First-principles data

A full inhibitor layer of pinacolborane (bound by HBpin → BC6H12O2* + ½ H2) on clean Ru(0001) (1.57 nm² cell, 2.5 molecules per nm²) was studied in r2SCAN+rVV10 (remark: this method missed its lab check on layers' densities and losses), where its layer-averaged reaction energy per molecule equals -1.51 eV and its re-adsorption reaction energy of the least strongly bound molecule equals -1.22 eV.